Computed values

Calculations on Rh(Ta) in anosovite-type Ta₃N₅ (occupying 8f with 6 N neighbours at an average 2.09 Å) with r2SCAN (remark: the spin is unsure; this charge state isn't settled) yield an on-site magnetic moment of Rh in the +5 charge state, integrated over the PAW sphere of 0.45 μB, an on-site magnetic moment of Rh in the +3 charge state, integrated over the PAW sphere of 0.50 μB and an on-site magnetic moment of Rh in the -1 charge state, integrated over the PAW sphere of 0.60 μB.